{"compound": "Mo3Si", "space_group": "#223", "system": "Zr diffusion via vacancies, substitutional on the Mo site, paired with V_Mo", "method": "optB86b-vdW on r2SCAN geometries", "remark": "not checked against measurements", "solute-vacancy binding energy (positive if they attract) [eV]": 0.57}
{"compound": "Ti3SiC2", "space_group": "P63/mmc", "system": "Na migration by the vacancy mechanism, on Si's site, paired with a vacancy of Si", "method": "RPBE on r2SCAN geometries", "remark": "not checked against measurements", "solute-vacancy binding energy (positive if they attract) [eV]": -0.05}
{"compound": "TaSi2", "space_group": "#180", "system": "vanadium diffusion via vacancies, substitutional on the Ta site, paired with V_Ta", "method": "optB86b-vdW on r2SCAN geometries", "remark": "not checked against measurements", "solute-vacancy binding energy (positive if they attract) [eV]": 0.07}
{"compound": "CoSi2", "space_group": "#225", "system": "Cr diffusion via vacancies, substitutional on the Co site, paired with V_Co", "method": "optB86b-vdW on r2SCAN geometries", "remark": "not checked against measurements", "solute-vacancy binding energy (positive if they attract) [eV]": 1.12}